DFT results

Q: What does r2SCAN+rVV10 give for NaCuIn$_2$Te$_4$ (space group #82)?
A: The mass per unit volume is 5.14 g/cm³, the energy relative to competing phases is 49 meV atom⁻¹ and the cohesive energy E$_c$ is 3.05 eV atom⁻¹.

Q: What does r2SCAN+rVV10 give for MgCd2Te3 (space group Cc)?
A: The mass per unit volume is 5.11 g/cm³, the energy relative to competing phases is 1 meV atom⁻¹ and the cohesive energy E$_c$ is 2.67 eV atom⁻¹.

Task: estimate the r2SCAN result for DyS (space group #194).
Answer: mass per unit volume 7.69 g/cm³, energy relative to competing phases 14 meV atom⁻¹ and DOS(E$_F$) 0.34 per eV per atom

Task: estimate the r2SCAN result for Hf$_2$GaN (space group #194).
Answer: mass per unit volume 11.92 g/cm³, energy relative to competing phases 46 meV atom⁻¹, cohesive energy E$_c$ 6.35 eV atom⁻¹ and DOS(E$_F$) 0.31 per eV per atom